Calculated properties

[transition-state theory on HSE06-D3(BJ)//r²SCAN+rVV10 with a ωB97M-V cluster correction] α-cristobalite SiO2(101) with 4.9 single silanols per nm², reaction O-Si(OEt)3* + N2H4 → O-Si(OEt)2(NHNH2)* + EtOH (co-reactant's ligand exchange; following O-H* + Si(OEt)4 → O-Si(OEt)3* + EtOH; the grafted Si is bonded to one O of the surface), 1.63 nm² cell (remark: r2SCAN+rVV10 missed its lab check on barriers; a higher saddle may lie on the way): log10 of the rate of crossing the barrier in s⁻¹ (from the gas at 1 Torr, per free site, 100 °C) = -7.9, log10 of the rate of crossing the barrier in s⁻¹ (from the gas at 1 Torr, per free site, 200 °C) = -6.2, log10 of the rate of crossing the barrier in s⁻¹ (from the gas at 1 Torr, per free site, 300 °C) = -5.0, log10 of the rate of crossing the barrier in s⁻¹ (from the gas at 1 Torr, per free site, 400 °C) = -4.2, log10 of the rate constant of crossing the barrier in s⁻¹ (from the adsorbed state, 100 °C) = -7.6, log10 of the rate constant of crossing the barrier in s⁻¹ (from the adsorbed state, 200 °C) = -3.6
[transition-state theory on HSE06-D3(BJ)//r²SCAN+rVV10] In-adatom-stabilized clean InN(0001)-(2×2) surface, reaction NH2N(CH3)2(g) → NH2* + N(CH3)2* (dissociative adsorption; NH2 goes to the In rest atom and N(CH3)2 to the In adatom) at an adatom and the nearest rest atom (bare In and bare In), A = 1.30 nm² per surface cell (remark: r2SCAN+rVV10 missed its lab check on barriers; its electronic state is in doubt): log10 of the rate of crossing the barrier in s⁻¹ (from the gas at 1 Torr, per free site, 400 °C) = 4.2, log10 of the rate of crossing the barrier in s⁻¹ (from the gas at 1 Torr, per free site, 550 °C) = 3.7, log10 of the rate of crossing the barrier in s⁻¹ (from the gas at 1 Torr, per free site, 700 °C) = 3.3
[transition-state theory on HSE06-D3(BJ)//r²SCAN+rVV10] clean GaAs(110) surface, reaction H2O(g) → OH* + H* (dissociative adsorption; OH goes to the Ga atom and H to the As atom) at two top atoms that face each other across a trough (bare Ga and bare As), A = 1.35 nm² per surface cell (remark: r2SCAN+rVV10 missed its lab check on barriers): log10 of the rate of crossing the barrier in s⁻¹ (from the gas at 1 Torr, per free site, 400 °C) = 1.9, log10 of the rate of crossing the barrier in s⁻¹ (from the gas at 1 Torr, per free site, 550 °C) = 2.0, log10 of the rate of crossing the barrier in s⁻¹ (from the gas at 1 Torr, per free site, 700 °C) = 2.1, log10 of the rate constant of crossing the barrier in s⁻¹ (from the adsorbed state, 400 °C) = 6.1, log10 of the rate constant of crossing the barrier in s⁻¹ (from the adsorbed state, 550 °C) = 7.3, log10 of the rate constant of crossing the barrier in s⁻¹ (from the adsorbed state, 700 °C) = 8.2
[transition-state theory on r²SCAN+rVV10] bare InAs(110), reaction N2H4 → NHNH2* + H* (dissociative adsorption), 1.57 nm² cell (remark: this method missed its lab check on barriers): log10 of the rate of crossing the barrier in s⁻¹ (from the gas at 1 Torr, per free site, 300 °C) = -4.2, log10 of the rate of crossing the barrier in s⁻¹ (from the gas at 1 Torr, per free site, 400 °C) = -3.4, log10 of the rate constant of crossing the barrier in s⁻¹ (from the adsorbed state, 100 °C) = -11.9, log10 of the rate constant of crossing the barrier in s⁻¹ (from the adsorbed state, 200 °C) = -6.9, log10 of the rate constant of crossing the barrier in s⁻¹ (from the adsorbed state, 300 °C) = -3.7, log10 of the rate constant of crossing the barrier in s⁻¹ (from the adsorbed state, 400 °C) = -1.3
[transition-state theory on HSE06-D3(BJ)//r²SCAN+rVV10 with a ωB97M-V cluster correction] H-terminated 4H-SiC(0001) with one H per surface Si, reaction Si-H* + AlMe3 → Si-AlMe2* + CH4 (ligand exchange on a hydrogen-ended surface), in-plane supercell area of 0.98 nm² (remark: not checked against measurements; on the hexagonally stacked one of this polytype's two terraces): log10 of the rate of crossing the barrier in s⁻¹ (from the gas at 1 Torr, per free site, 100 °C) = -20.3, log10 of the rate of crossing the barrier in s⁻¹ (from the gas at 1 Torr, per free site, 200 °C) = -16.2, log10 of the rate of crossing the barrier in s⁻¹ (from the gas at 1 Torr, per free site, 300 °C) = -13.4, log10 of the rate of crossing the barrier in s⁻¹ (from the gas at 1 Torr, per free site, 400 °C) = -11.4, log10 of the rate constant of crossing the barrier in s⁻¹ (from the adsorbed state, 100 °C) = -14.2, log10 of the rate constant of crossing the barrier in s⁻¹ (from the adsorbed state, 200 °C) = -8.8
[transition-state theory on ωB97M-V//r²SCAN+rVV10] H-saturated diamond(100)-(2×1) dimer rows, one H per dimer atom, etch step (*C)2(*CH)CH + H(g) → (*C)2CH2 + *CH• (H• breaking the C-C dimer bond), surface area of 1.01 nm² per cell (remark: r2SCAN+rVV10 missed its lab check on barriers; semilocal DFT tends to lower or remove radicals' barriers): log10 of the rate of crossing the barrier in s⁻¹ (from the gas at 1 Torr, per free site, 25 °C) = -24.4, log10 of the rate of crossing the barrier in s⁻¹ (from the gas at 1 Torr, per free site, 250 °C) = -11.6, log10 of the rate of crossing the barrier in s⁻¹ (from the gas at 1 Torr, per free site, 600 °C) = -4.8
[transition-state theory on RPBE//r²SCAN+rVV10] β-ZrF4 (100) surface, ligand transfer F* + GaCl3 → Cl* + GaFCl2, which hands Cl to a top Zr atom (originally bonded to 6 F), surface area of 1.54 nm² per cell (remark: r2SCAN+rVV10 missed its lab check on barriers; a higher saddle may lie on the way; the products lie above the transition state): log10 of the rate of crossing the barrier in s⁻¹ (from the gas at 1 Torr, per free site, 150 °C) = -9.1, log10 of the rate of crossing the barrier in s⁻¹ (from the gas at 1 Torr, per free site, 250 °C) = -7.4, log10 of the rate of crossing the barrier in s⁻¹ (from the gas at 1 Torr, per free site, 350 °C) = -6.2
[transition-state theory on RPBE//r²SCAN+rVV10] amorphous AlF3 (a-AlF3), ligand transfer F* + BCl3 → Cl* + BFCl2, which hands Cl to a top Al atom (originally bonded to 5 F), surface area of 1.39 nm² per cell (remark: r2SCAN+rVV10 missed its lab check on barriers; one site of one small amorphous model; the barrier may be largely the molecule's release from another site): log10 of the rate of crossing the barrier in s⁻¹ (from the gas at 1 Torr, per free site, 150 °C) = -6.3, log10 of the rate of crossing the barrier in s⁻¹ (from the gas at 1 Torr, per free site, 250 °C) = -4.9, log10 of the rate of crossing the barrier in s⁻¹ (from the gas at 1 Torr, per free site, 350 °C) = -3.9